Crystal	Space group	Method	Total magnetic moment per atom [μ_B/atom]
Fe2Co5	Immm, orthorhombic	HSE06	2.15